Computed values

- rhombohedral Pb₅SSe₂Te₂ (space group R3m, No. 160): hybrid DFT (HSE06) computed minimum direct band gap 0.767 eV
- ZrTiO4 (space group P21/m): SevenNet-l3i5 (machine-learned potential) E_f -3.1 eV per atom; vs observed: ZrTiO4 (Pbcn): formation enthalpy -2024.1 kJ/mol (298 K)
- MgFe2O4 (space group I41/amd), -2.4% uniaxial strain along [100], other dimensions held: rigid-ion Morse (force field) (remark: doubtful) total energy per atom referenced to zero strain 5.515 meV atom⁻¹, uniaxial tensile stress (negative in compression) -7.253 GPa
- monoclinic TiPtCo₂Si₄ (space group Pm, No. 6), under 10 GPa pressure: DFT (LDA) density 7.819 g/cm³, mean nearest-neighbour distance 2.286 Å, average Co-site bond length (12 nearest neighbors) 2.623 Å
- cubic palladium (Pd) (space group Fm3̄m, No. 225): DFT (r2SCAN) density of states within about 0.2 eV of the Fermi energy 2.066 states/eV per atom, average Fermi velocity 2.899 10⁵ m/s
- ordered Cd₀.₅Zn₀.₅Cl₂, two-dimensional crystal: optB88-vdW computed minimum direct band gap 3.997 eV
- AlFeO3 (space group R3c): DFT-PBEsol (remark: not the ground state) E_f -2.1 eV per atom
- rhombohedral ordered ZnS₀.₈Se₀.₂ (space group R3m, No. 160): PET-OMAD-S (machine-learned potential) bulk elastic modulus 72 GPa
- orthorhombic scandium tantalate (ScTaO₄) (space group Cmmm, No. 65), fixed AlTaO₄ cell: DFT-PBE (remark: without LO-TO splitting) ω_max(Γ) 947 cm^-1
- hexagonal WVS₄ (space group P6̄m2, No. 187), biaxially strained by +3% in the (101̄0) plane, cell otherwise fixed: PBE+D3(BJ) magnetic moment 0.1 μB per atom
- tetragonal Sr₂TiRuO₆ (space group P4/mmm, No. 123), uniaxial strain ε = -3% along [100]: DFT-PBEsol density of states within about 0.2 eV of the Fermi energy 0.392 states/eV per atom
- tetragonal CeTi₂Ga₂Sb (space group P4mm, No. 99): DFT-PBE (remark: doubtful) density of states within about 0.2 eV of the Fermi energy 1.970 states/eV per atom
- GaTaC2 (space group P63mc): DFT (r2SCAN) average volume per atom 14 A^3/atom
- trigonal ScIn₄GaN₆ (space group P3m1, No. 156): DFT (LDA) lattice constant a 3.453 Å, cell parameter along the c axis 16.53 Å, density 6.401 g/cm³, mean nearest-neighbour distance 2.070 Å, shortest In–neighbor distance in the first coordination shell 2.119 Å, maximum first-shell In–neighbour separation r_max 2.170 Å
- HfTaC2 (space group P2/m), P2/m order: DFT-PBE density of states within about 0.4 eV of the Fermi energy 0.257 states/eV per atom, configurational energy (Pm ordering taken as zero) -2.751 meV atom⁻¹
- Al2TeSe (space group R3m): DFT (LDA) hole effective mass mh* harmonically averaged over directions 0.299 m_0, VRH shear modulus G 16.78 GPa, aggregate Young's modulus Y (VRH) 42.16 GPa, single-crystal elastic constant C11 86.94 GPa, single-crystal elastic constant C12 22.45 GPa